Computed values

fluorinated monoclinic HfO2(-111), with 18.3 F per nm², reaction Hf(acnac)* + 3 F* → Hf vacancy + HfF3(acnac)(g) (acnac = 4-iminopent-2-en-2-olate) at a top Hf atom (originally bonded to 6 F; already out on the surface, 6.3 Å from its lattice site), in a rebuilt form of the surface, 1.31 nm² cell
functional: ωB97M-V//r2SCAN+rVV10
remark: not checked against measurements; the surface has many rebuilt forms, and lower ones may exist; the surface is metastable, as it has a lower form
ΔE_des of the etch product: 3.24 eV

β-ZrF4(-111), reaction Zr(HCOO)3* + F* → Zr vacancy + ZrF(HCOO)3(g) at a top Zr atom (originally bonded to 6 F), 1.80 nm² cell
functional: r2SCAN+rVV10
remark: not checked against measurements
ΔE_des of the etch product: 3.25 eV